Simulation summary

Task: estimate the transition-state theory on HSE06-D3(BJ)//r²SCAN+rVV10 result for the reaction Mo(C6H6)(C6H6·H)* + H2 → MoH(C6H6)* + C6H6·H2 on amorphous SiO2 with 4.1 OH per nm², carrying the product of O-H* + Mo(C6H6)2 → O-Mo(C6H6)(C6H6·H)* (1.45 nm² cell, gas at 10 Pa) (remark: not checked against measurements; a lower path may exist; one patch of a glass that a learned potential made; the precursor's own reaction is doubtful; the saddle covers only part of the step; the slab has a lower form).
Answer: log10 k_fwd (k_fwd in s⁻¹, adsorbed reactant) at 250 °C 2.5